DFT results

Q: What does DFT-r2SCAN give for RhBi3 (Im-3)?
A: The volume is 28.5 Å³/atom.

Q: What does DFT-r2SCAN give for Pb2ZrTiO6 (Amm2)?
A: The density is 7.81 g/cm³, the energy above competing phases is 29 meV/atom and the cohesive energy is 5.92 eV/atom.